Calculated properties

Formula  Space group  System  Method  Remark  Result
H interstitial in amorphous In-Al-O (In:Al = 2:1)  -  mean across sites  HSE06 (relaxed in HSE06)  a learned potential made the glass; not checked against measurements; the RPA puts such levels lower in energy; some of its traps are shallow in r2SCAN, and may ionise in a larger cell  (1+/1−) thermodynamic transition level below the conduction band edge -0.47 eV; EC − ε(+1/-1) after any downhill hop in each charge state -0.47 eV
O interstitial in amorphous In-Ga-O (In:Ga = 1:1)  -  at a site where it rests at charge 0 as a peroxide ion, with O bonded to Ga at 1.89 Å, In at 2.21 Å, and O bonded to In at 2.15 Å, Ga at 2.27 Å, In at 2.37 Å  HISS  a learned potential made the glass; not checked against measurements, and a related check on crystals missed; a single hole may be bound too weakly; one site in one model  (0/1−) thermodynamic transition level below the conduction band edge 1.53 eV; (1−/2−) thermodynamic transition level below the conduction band edge 1.71 eV; (0/1−) thermodynamic transition level above the valence band edge 2.02 eV; (1−/2−) thermodynamic transition level above the valence band edge 1.83 eV
oxygen vacancy in 3:1:2 amorphous In-Al-Zn oxide (In:Al:Zn cation ratio)  -  O site with 3 In + 1 Zn neighbours, averaged over 5 sites  hybrid DFT (HSE06)  a learned potential made the glass; not checked against measurements; the RPA puts such levels lower in energy; some of its traps are shallow in r2SCAN, and may ionise in a larger cell  ε(+2/0) below the CBM, with both charge states at the same site 0.07 eV
interstitial H in amorphous Sn-Zn oxide (Sn:Zn = 1:1)  -  mean over sites  DD-PBE0  a learned potential made the glass; not checked against measurements  +1/-1 charge-state transition level measured downward from the CBM (non-hydride configurations excluded at -1) -0.73 eV
self-trapped holes (a peroxide at charge +2) in amorphous In-Ga-Zn oxide (In:Ga:Zn = 2:3:1)  -  within a few Å of a VBM O site, initial bond lengths: O–Ga 1.86 Å, O–Zn 1.88 Å, O–In 2.06 Å  HISS  a learned potential made the glass; not checked against measurements, and a related check on crystals missed; a single hole may be bound too weakly; one site in one model; a lower form of another sort isn't counted  (2+/1+) thermodynamic transition level below the conduction band edge 1.66 eV; (2+/1+) thermodynamic transition level above the valence band edge 1.90 eV
a-In-Sn-Zn-O (In:Sn:Zn = 3:1:2) containing an H_i defect  -  mean across sites  hybrid DFT (HSE06)  a learned potential made the glass; not checked against measurements; the RPA puts such levels lower in energy; some of its traps are shallow in r2SCAN, and may ionise in a larger cell  (1+/1−) thermodynamic transition level below the conduction band edge -0.93 eV; EC − ε(+1/-1) after any downhill hop in each charge state -0.94 eV
2H-MoS2  P63/mmc  La on Mo's site  hybrid DFT (HSE06)  not converged with the cell's size; less sure for a partly filled d or f shell; not checked against measurements  (1−/2−) thermodynamic transition level below the conduction band edge 0.67 eV
O interstitial in amorphous Ga2O3  -  at a site where it sits at charge 0 as a peroxide ion, one O bonded to Ga at 1.93 and 1.95 Å, the other O to Ga at 1.93 Å  DFT (r2SCAN)  a learned potential made the glass; not checked against measurements, and a related check on crystals missed; the RPA puts such levels lower in energy; one site in one model; includes a lasting rearrangement of the glass  (0/2−) thermodynamic transition level below the conduction band edge 1.35 eV
H interstitial in amorphous In-Ge-O (In:Ge = 5:1)  -  realization no. 4 of the 155-atom cell  hybrid DFT (HSE06)  a learned potential made the glass; not checked against measurements; the RPA puts such levels lower in energy  position of the (+1/-1) defect level below the bottom of the conduction band (energetically most favourable site for each charge, hydride centres only at -1) -1.09 eV
oxygen vacancy in 1:1:1 amorphous In-Ga-Mg oxide (In:Ga:Mg cation ratio)  -  O-site coordination 1 In + 1 Ga + 1 Mg, mean of 4 sites  hybrid DFT (HSE06)  a learned potential made the glass; not checked against measurements; the RPA puts such levels lower in energy; at some sites another trap is over 1 eV lower  (2+/0) thermodynamic transition level below the conduction band edge 0.51 eV; EC − ε(+2/0) after any downhill hop in each charge state 0.34 eV; ε(+2/0) below the CBM, with both charge states at the same site 0.51 eV
interstitial H in amorphous In-W oxide (In:W = 5:1)  -  mean over samples  DFT (r2SCAN)  a learned potential made the glass; not checked against measurements; the RPA puts such levels lower in energy; single trapped electrons weren't searched, and may be lower in hybrids  position of the (+1/-1) defect level below the bottom of the conduction band (energetically most favourable site for each charge, hydride centres only at -1) -0.81 eV; (+1/-1) charge transition level below the conduction band minimum, between the most stable site of each charge state -0.40 eV
H interstitial in amorphous In-Mg-O (In:Mg = 5:1)  -  averaged over samples  DD-PBE0  a learned potential made the glass; not checked against measurements  position of the (+1/-1) defect level below the bottom of the conduction band (energetically most favourable site for each charge, hydride centres only at -1) -0.97 eV
InAl7N8  Cm  interstitial Mo, an ordered alloy  DD-RSH-CAM  a lower state may be missing; less sure for a partly filled d or f shell; this method missed its lab check  (1+/0) thermodynamic transition level below the conduction band edge 0.67 eV
O interstitial in amorphous In-Ga-O (In:Ga = 3:1)  -  site hosting a peroxo group at defect charge 0, one O having In neighbors at 2.11 and 2.13 Å, its partner In at 2.12 Å and Ga at 2.14 Å  HSE06 (relaxed in HSE06)  a learned potential made the glass; not checked against measurements, and a related check on crystals missed; one site in one model; includes a lasting rearrangement of the glass  (0/1−) thermodynamic transition level below the conduction band edge 0.62 eV; (1−/2−) thermodynamic transition level below the conduction band edge 1.05 eV; (0/2−) thermodynamic transition level above the valence band edge 1.46 eV; (0/1−) thermodynamic transition level above the valence band edge 1.68 eV; (1−/2−) thermodynamic transition level above the valence band edge 1.25 eV
interstitial H in amorphous In-Ga-Sn-Zn oxide (In:Ga:Sn:Zn = 2:1:1:2)  -  145-atom sample no. 4  HISS  a learned potential made the glass; not checked against measurements  position of the (+1/-1) defect level below the bottom of the conduction band (energetically most favourable site for each charge, hydride centres only at -1) -0.64 eV; (+1/-1) charge transition level below the conduction band minimum, between the most stable site of each charge state -0.39 eV
self-trapped holes (a peroxide at charge +2) in amorphous InGaZnO4 (cooled at 270 K/ps)  -  on atoms up to a few Å from an O site at the VB top, whose original bonds measured 1.94, 1.99 and 2.00 Å to Zn and 2.22 Å to In  hybrid DFT (HSE06)  a learned potential made the glass; not checked against measurements, and a related check on crystals missed; one site in one model  (2+/0) thermodynamic transition level below the conduction band edge 1.28 eV; (2+/0) thermodynamic transition level above the valence band edge 1.32 eV
trigonal Te  No. 152  interstitial Mo (Mo_i)  hybrid DFT (HSE06)  an unsure finite-size correction; a lower state may be missing; spin-orbit coupling matters here, and is left out; less sure for a partly filled d or f shell; a charge may not be stable; this method missed its lab check  (2+/1+) thermodynamic transition level below the conduction band edge 0.36 eV; (1+/0) thermodynamic transition level below the conduction band edge 0.24 eV